| compound | case | method | remark | result |
|---|---|---|---|---|
| N on O's site with added H near the interface of amorphous Al2O3 on amorphous In3GaZn2O8 | 0.1 Å into the amorphous In3GaZn2O8 from interface 1 | r2SCAN | one site in one model; includes a wider rearrangement of the stack; an unsure charge correction; its depth differs with its charge; the passivant doesn't stay bonded at the defect; not checked against measurements | binding energy of H relative to a free H atom (positive if bound), charge state +4 before and after binding 3.12 eV; binding energy of H relative to a free H atom (positive if bound), charge state +3 before and after binding 2.57 eV; E<sub>b</sub>(H) at E<sub>F</sub> = midgap of a-In<sub>3</sub>GaZn<sub>2</sub>O<sub>8</sub> (vs. free H atom, E<sub>b</sub> > 0 means bound) 3.56 eV |
| an O vacancy with added H near the interface of monoclinic HfO2(001) on amorphous SiO2 | 1.5 Å into the monoclinic HfO2 from interface 1 | HSE06 | one site in one model; the defect moves or rebonds away from this site; includes a wider rearrangement of the stack; not checked against measurements | binding energy of H relative to a free H atom (positive if bound), charge state -1 before and after binding 3.19 eV; binding energy (positive if bound) relative to a free H atom (Fermi level at the CBM of monoclinic HfO2) 2.72 eV |